Calculations on Pd8SnPb3Ge4 (Cm) with PET-OMAD-S (machine-learned potential) yield a transverse sound velocity vt of the polycrystalline aggregate of 1.754 km s⁻¹ and a Debye temperature ΘD from the average sound velocity of 224.5 K.

With PET-OMAD-S (machine-learned potential), we obtain for SnGeS3Se (C2/m) a transverse sound velocity vt of the polycrystalline aggregate of 2.496 km s⁻¹ and a Debye temperature ΘD from the average sound velocity of 295.4 K.

With SevenNet-0 (machine-learned potential), we obtain for Sc9B3InSn2 (P-3m1) a transverse sound velocity vt of the polycrystalline aggregate of 1.841 km s⁻¹ and a Debye temperature ΘD from the average sound velocity of 227.3 K.

With MACE-MPA-0+D3(BJ) (machine-learned potential), we obtain for TeSeO6 (P21/c) a transverse sound velocity vt of the polycrystalline aggregate of 3.929 km s⁻¹ and a Debye temperature ΘD from the average sound velocity of 578.5 K.